Calculated properties

[BEEF-vdW] YFe4Sn6 (space group I-42m), (001) surface, 4.7 Å film: density of states within about 0.2 eV of the Fermi level = 0.900 states/eV per atom, spin polarisation near the Fermi level = -12.52 %, largest spin moment on one atom = 2.681 μB
[r2SCAN meta-GGA] Ca3Ga2Ge2 (space group Immm), (100) surface, 10.1 Å film: density of states within about 0.2 eV of the Fermi level = 0.699 states/eV per atom
[r²SCAN+rVV10] RhPt2 (space group I41/amd), (001) surface, 11.6 Å film: density of states within about 0.2 eV of the Fermi level = 1.888 states/eV per atom
[DFT (PBEsol)] tetragonal cerium ruthenium phosphide CeRu2P2(100) (space group #139), film thickness 8.0 Å: density of states within about 0.2 eV of the Fermi level = 1.007 states/eV per atom
[optPBE-vdW] orthorhombic MgTbNi intermetallic (space group #63): density of states within about 0.2 eV of the Fermi level = 2.760 states/eV per atom, spin polarisation near the Fermi level = -75.30 %, largest spin moment on one atom = 5.740 μB
[DFT (PBEsol)] TiNb2 (space group Cmcm), (001) surface, 9.5 Å film: density of states within about 0.2 eV of the Fermi level = 1.450 states/eV per atom
[r2SCAN meta-GGA] tetragonal Mg5Pt3 intermetallic (space group #140), (101)-oriented surface, film thickness 7.0 Å (remark: doubtful): density of states within about 0.2 eV of the Fermi level = 0.353 states/eV per atom
[r2SCAN meta-GGA] tetragonal SrZn2Al2 intermetallic (space group #139): density of states within about 0.2 eV of the Fermi level = 0.337 states/eV per atom
[DFT (PBEsol)] Rh3Pd (space group I4/mmm): density of states within about 0.2 eV of the Fermi level = 1.488 states/eV per atom, mean Fermi velocity = 3.488 10⁵ m/s
[HSE06 hybrid DFT] trigonal CoNiCu2 intermetallic (space group #156): density of states within about 0.2 eV of the Fermi level = 0.345 states/eV per atom, spin polarisation near the Fermi level = -33.29 %, largest spin moment on one atom = 2.128 μB
[DFT (PBEsol)] monoclinic Ca2N2I(010) (space group #15), film thickness 6.1 Å: density of states within about 0.2 eV of the Fermi level = 0.383 states/eV per atom
[HSE06 hybrid DFT] trigonal Pd2Ni2AgIn5 intermetallic (space group #156): density of states within about 0.2 eV of the Fermi level = 0.333 states/eV per atom
[r²SCAN+SOC] tetragonal palladium zirconium arsenide PdZrAs2(101) (space group #129), film thickness 14.2 Å: density of states within about 0.2 eV of the Fermi level = 0.482 states/eV per atom
[HSEsol] TiNi2Si6 (space group P-3m1), (10-10) surface, 9.6 Å film: density of states within about 0.2 eV of the Fermi level = 0.266 states/eV per atom
[DFT (PBEsol)] orthorhombic titanium platinum germanide TiPtGe2(010) (space group #26), film thickness 6.4 Å: density of states within about 0.2 eV of the Fermi level = 0.695 states/eV per atom
[r²SCAN+D4+SOC] MgLaZn2In (space group I-4m2), (100) surface, 4.4 Å film: density of states within about 0.2 eV of the Fermi level = 0.991 states/eV per atom